1. amorphous In-Ga oxide (In:Ga = 1:1), O atom (bonded to 1 In and 2 Ga; 2.58 Å from the defect) at an O vacancy (charge +2; the missing O was bonded to 3 Ga; nearest metals Ga at 2.2 Å, Ga at 2.2 Å, Ga at 2.8 Å, Ga at 2.9 Å and Ga at 3.5 Å): LAK on r2SCAN geometries (remark: such values missed their lab check; a learned potential made the glass) NQCC C_Q for ¹⁷O 5.16 MHz
2. non-crystalline In-Ga oxide of metal composition In:Ga = 1:5, O atom (bonded to 3 Ga; 3.90 Å from the defect) at interstitial H (charge -1; as a hydroxyl; nearest metals Ga at 2.2 Å, Ga at 2.3 Å, In at 2.7 Å, Ga at 3.3 Å and Ga at 3.6 Å): DFT (r2SCAN) (remark: such values missed their lab check; a learned potential made the glass; the structure isn't a minimum in HSE06; it may ionize in a larger cell; metals trap two of the electrons, and in HSE06 such forms are almost never as stable as charge +1) NQCC C_Q for ¹⁷O 6.14 MHz, asymmetry parameter η of the electric field gradient tensor 0.10
3. amorphous In-Ga oxide (In:Ga = 2:1), O atom (bonded to 2 In and 1 Ga at 1.81 to 2.17 Å), defect-free, quenched sample 5: r2SCAN with semicore states (remark: such values missed their lab check; a learned potential made the glass) NQCC C_Q for ¹⁷O 3.09 MHz
4. a-InGaZnO4 obtained at a quenching rate of 3 K ps⁻¹, O atom (bonded to 1 In, 1 Ga and 1 Zn; 3.76 Å from the defect) at interstitial H (charge -1; as H on metal; nearest metals Zn at 1.6 Å, Ga at 1.7 Å, Zn at 3.0 Å, Ga at 3.2 Å and In at 3.3 Å): DFT (r2SCAN) (remark: such values missed their lab check; a learned potential made the glass; usually not the lowest form at this charge) NQCC C_Q for ¹⁷O 6.38 MHz, asymmetry parameter η of the electric field gradient tensor 0.36
5. amorphous Ga2O3, O atom (bonded to 3 Ga at 1.86 to 2.02 Å), defect-free, quenched sample 8: r2SCAN with semicore states (remark: such values missed their lab check; a learned potential made the glass) NQCC C_Q for ¹⁷O 4.93 MHz
6. non-crystalline In–Ga–Zn oxide with [In]:[Ga]:[Zn] = 1:4:1, O atom (bonded to 1 In and 2 Ga; 2.74 Å from the defect) at an O vacancy holding one H (charge +1; as H on metal; the missing O was bonded to 3 Ga and 1 Zn; nearest metals Ga at 1.8 Å, Ga at 2.0 Å, Ga at 2.4 Å, Zn at 2.6 Å and Ga at 3.6 Å): LAK on r2SCAN geometries (remark: such values missed their lab check; a learned potential made the glass) NQCC C_Q for ¹⁷O 3.41 MHz
7. non-crystalline Ga-Zn oxide of metal composition Ga:Zn = 5:1, O atom (bonded to 3 Ga; 3.43 Å from the defect) at interstitial H (charge -1; as a hydroxyl; nearest metals Ga at 2.5 Å, Ga at 2.8 Å, Ga at 2.8 Å, Ga at 2.8 Å and Zn at 3.2 Å): HSE06 on r2SCAN geometries (remark: such values missed their lab check; a learned potential made the glass; metals trap two of the electrons) NQCC C_Q for ¹⁷O 4.07 MHz
8. non-crystalline In–Ga–Zn oxide with [In]:[Ga]:[Zn] = 10:1:1, O atom (bonded to 3 In; 2.74 Å from the defect) at an O vacancy holding one H (charge -1; as H on metal; the missing O was bonded to 4 In; nearest metals In at 2.0 Å, In at 2.0 Å, In at 2.5 Å, In at 2.5 Å and Zn at 3.4 Å): LAK on r2SCAN geometries (remark: such values missed their lab check; a learned potential made the glass; it may ionize in a larger cell; metals trap two of the electrons, and in HSE06 such forms are almost never as stable as charge +1) NQCC C_Q for ¹⁷O 4.66 MHz
9. am-In2O3, O atom (bonded to 4 In; 2.70 Å from the defect) at an O vacancy (charge 0; the missing O was bonded to 4 In; nearest metals In at 1.9 Å, In at 2.0 Å, In at 2.4 Å, In at 2.5 Å and In at 3.6 Å): HSE06 on r2SCAN geometries (remark: such values missed their lab check; a learned potential made the glass; it may ionize in a larger cell) NQCC C_Q for ¹⁷O -2.20 MHz
10. amorphous In-Ga oxide (In:Ga = 1:2), O atom (bonded to 1 In and 2 Ga; 1.67 Å from the defect) at interstitial H (charge -1; as a hydroxyl; nearest metals Ga at 2.4 Å, In at 2.6 Å, Ga at 2.7 Å, Ga at 2.8 Å and Ga at 3.1 Å): LAK on r2SCAN geometries (remark: such values missed their lab check; a learned potential made the glass; metals trap two of the electrons, and in HSE06 such forms are almost never as stable as charge +1; includes a lasting rearrangement of the glass) NQCC C_Q for ¹⁷O -3.64 MHz
11. non-crystalline In–Ga–Zn oxide with [In]:[Ga]:[Zn] = 1:3:6, O atom (bonded to 1 Ga and 2 Zn; 2.85 Å from the defect) (the higher in coupling of 2 such) at interstitial H (charge -1; as H on metal; nearest metals Zn at 1.6 Å, Zn at 1.9 Å, Zn at 2.7 Å, Ga at 2.9 Å and Zn at 3.3 Å): DFT (r2SCAN) (remark: such values missed their lab check; a learned potential made the glass; usually not the lowest form at this charge; includes a lasting rearrangement of the glass) NQCC C_Q for ¹⁷O 5.06 MHz, asymmetry parameter η of the electric field gradient tensor 0.49
12. amorphous In-Ga-Zn oxide (In:Ga:Zn = 1:3:2), O atom (bonded to 2 Ga and 2 Zn; 2.51 Å from the defect) at an O vacancy (charge 0; the missing O was bonded to 1 In, 2 Ga and 1 Zn; nearest metals In at 1.6 Å, Ga at 2.0 Å, Zn at 2.1 Å, Ga at 2.2 Å and Zn at 3.6 Å): LAK on r2SCAN geometries (remark: such values missed their lab check; a learned potential made the glass) NQCC C_Q for ¹⁷O 1.62 MHz